[revTPSS] BaLa2Se3 (space group P-3m1), under +1.2% shear between [11-20] and [0001]: density of states within about 0.2 eV of the Fermi energy = 0.458 states/eV per atom
[DFT-PBEsol] Bi4HgPb2Zn (space group I-4): density of states within about 0.2 eV of the Fermi energy = 0.238 states/eV per atom
[DFT (LDA)] KBiO2 (space group C2/c), +3% biaxial strain in the (010) plane: energy difference ΔE with respect to the unstrained lattice = 11.87 meV atom⁻¹, mean in-plane stress σ_∥ (positive = tensile) = 3.562 GPa
[rVV10] Zn3ScAlS6 (space group R3m) (remark: doubtful: the gap is so narrow that the bands may be inverted): hole eff. mass (directional harmonic avg.) = 0.784 mₑ
[PET-OMat-S+D3(BJ) (machine-learned potential)] Cd3Mg2S2Se4Zn (space group P1): volume = 25.4 Å3/atom
[DFT-PBEsol] Ag8Al (space group I4/mmm), under biaxial strain of +3% in the (110) plane (remark: without LO-TO splitting): top zone-centre optical mode = 206 cm⁻¹
[r2SCAN+D3(BJ)] Cu2Pt3 (space group R-3m): calculated VBM–CBM gap = 0.00 eV
[rVV10] Si4Ta3Te4Zr (space group I4mm), under biaxial strain of +2.4% in the (001) plane: calculated VBM–CBM gap = 0.00 eV
[DFT (r2SCAN)] Ta5V (space group P-3m1): lowest q = 0 optical phonon frequency ν_opt (minus sign if imaginary) = 87.50 cm⁻¹
[r2SCAN+rVV10] SrGe2Cl6 (space group C2/m): volume = 26.7 Å3/atom
[PBEsol+DMFT] AlNi2Y (space group P4/mmm), in the ScNi2Al lattice: largest local d moment surviving at long times in the paramagnet = 0.052 μB, highest instantaneous on-site magnetic moment of the d electrons = 0.974 μB, ratio of the quasiparticle effective mass to the band mass = 1.126
[hybrid DFT (HSE06)] NaPRb2 (space group P63/mmc), under biaxial strain of +1.5% in the (0001) plane, other dimensions fixed: lowest q = 0 optical phonon frequency ν_opt (minus sign if imaginary) = 48.53 cm⁻¹
[DFT-PBEsol] HfCoNiSi3 (space group R3m), at 2 GPa: volume = 14.2 Å3/atom
[MS1] Al2AsGa3Sb4 (space group R3m): density of states within about 0.2 eV of the Fermi energy = 0.032 states/eV per atom
[hybrid DFT (HSE06)] Ag2MgS3SeSi (space group Cm): calculated min. direct gap = 2.418 eV
[DFT (r2SCAN)] CRhTi2 (space group P63/mmc): ρ_calc = 6.913 g cm⁻³, mean nearest-neighbour distance = 2.254 Å, lattice parameter along the a axis = 3.000 Å, c = 12.98 Å, average Ti-site bond length (3 nearest neighbors) = 2.115 Å